Within WC, a (110) slab of Sc-Zr-Pt-Pd compound ScZrPtPd (#216) (film thickness 9.3 Å) is found to have a work function Φ of 3.66 eV.
Within GGA-PBEsol, a (110) slab of Y-Ti-Co compound YTi2Co3 (#123) (film thickness 6.3 Å) is found to have a work function Φ of 3.79 eV.
A (101) slab of copper gallium telluride CuGa2Te4 (#121) (film thickness 15.5 Å) was studied in HSE, where its work function Φ equals 5.52 eV.
Within r²SCAN, the (100) surface of Sc4AsSe3 (I4/mmm) (5.4 Å film) is found to have a work function Φ of 3.33 eV.
A (100) slab of Ti-Co compound TiCo5 (#65) (film thickness 7.0 Å) was studied in BEEF-vdW (remark: doubtful), where its work function Φ equals 4.44 eV.
Within HSE, a (100) slab of lanthanum ruthenium germanide LaRu2Ge2 (#139) (film thickness 6.4 Å) is found to have a work function Φ of 4.11 eV.
A (10-10) slab of scandium arsenide Sc2As (#189) (film thickness 6.3 Å) was studied in r²SCAN, where its work function Φ equals 3.51 eV.
Within GGA-PBEsol, a (001) slab of Co-Cu compound Co6Cu (#12) (film thickness 7.3 Å) is found to have a work function Φ of 4.55 eV.
A nanosheet of NbW4S8Se2 (#8) (1-layer-thick film) was studied in r²SCAN, where its work function Φ equals 5.78 eV.
A film, in (110) orientation, of Ca-Pd-Au compound Ca2PdAu (≈10 Å thick, Ca → Mg substitution at the outermost Ca sites) was studied in optB88-vdW, where its work function Φ equals 3.89 eV.
Within HSE, a (100) slab of Mn-Pd-Ga compound MnPd2Ga (#139) (film thickness 4.0 Å) is found to have a work function Φ of 4.25 eV.
The (100) surface of CaCu2As2 (P4/nmm) (4.1 Å film) was studied in r2SCAN+SOC, where its work function Φ equals 4.18 eV.
Within r2SCAN+SOC, a (001) slab of yttrium copper phosphide YCu4P2 (#136) (film thickness 5.6 Å) is found to have a work function Φ of 4.16 eV.
Within HSE, the (100) surface of CeCu2Si2 (I4/mmm) (8.1 Å film) is found to have a work function Φ of 3.88 eV.
Within vdW-DF-C09, the (110) surface of Ta2Pt (I4/mmm) (9.9 Å film) is found to have a work function Φ of 4.12 eV.
Within HSE, a (110) slab of La-Ga-Al compound LaGa4Al (#63) (film thickness 12.9 Å) is found to have a work function Φ of 3.29 eV.
Within r²SCAN, a (110) slab of Zr-Ni compound Zr3Ni (#63) (film thickness 12.3 Å) is found to have a work function Φ of 3.42 eV.
A (101) film of Nb2Pt (about 12 Å thick, with V for the outermost Nb) was studied in r²SCAN, where its work function Φ equals 4.27 eV.
Within GGA-PBEsol, a film, in (101) orientation, of Ta-Al compound TaAl6 (thickness ≈ 8 Å, indexed as {771} in the underlying cubic cell, Ga substituted for the outermost Al) is found to have a work function Φ of 4.08 eV.
Within HSE, a (110) slab of Ti-Ta-Mo compound TiTaMo2 (#99) (film thickness 4.4 Å) is found to have a work function Φ of 4.46 eV.
A film, in (10-10) orientation, of Hf-Mn-Fe compound Hf2Mn3Fe (slab thickness of about 12 Å, indexed in the ordered cell, Mn atoms nearest the surface replaced with Co) was studied in BLYP, where its work function Φ equals 3.00 eV.
Within r2SCAN+SOC, a (110) slab of Pd-Au-Sn compound PdAuSn (#107) (film thickness 15.0 Å) is found to have a work function Φ of 4.71 eV.
Within GGA-PBEsol, the (110) surface of LiTaCoGa (F-43m) (10.3 Å film) is found to have a work function Φ of 3.54 eV.
Within r2SCAN+D3(BJ), the (100) surface of Mg5Sb (Cmmm) (11.1 Å film) is found to have a work function Φ of 3.66 eV.
Within HISS, a (100) slab of tantalum aluminum boride TaAlB (#63) (film thickness 4.9 Å) is found to have a work function Φ of 4.87 eV.
The (001) surface of Pd2AsSe (P21/c) (11.4 Å film) was studied in AM05, where its work function Φ equals 4.82 eV.
Within GGA-PBEsol, a (001) slab of scandium iridium oxide Sc2IrO6 (#136) (film thickness 4.7 Å) is found to have a work function Φ of 3.47 eV.
A (110) slab of hafnium zirconium titanium nitride HfZr2TiN4 (#99) (film thickness 9.0 Å) was studied in optB88-vdW, where its work function Φ equals 2.53 eV.
Within LDA, a (11-20) slab of hafnium silicide HfSi2 (#180) (film thickness 10.6 Å) is found to have a work function Φ of 3.46 eV. As measured, HfSi2 (Cmcm) has a work function of 4.51 eV (298 K).
Within r²SCAN, a (100) film of Fe5Pt5Pd2 (about 12 Å thick (on the ordered crystal's own axes), with Mn for the outermost Fe) is found to have a work function Φ of 4.67 eV.
A (110) slab of Fe-Pt-Pd compound Fe3PtPd2 (#47) (film thickness 4.3 Å) was studied in GGA-PBEsol, where its work function Φ equals 4.96 eV.
Within GGA-PBEsol, the C40 TiSi2 (0001) surface (#180) (film thickness 6.5 Å) is found to have a work function Φ of 3.82 eV. In experiments on TiSi2 (Fddd), the work function is 3.95 eV.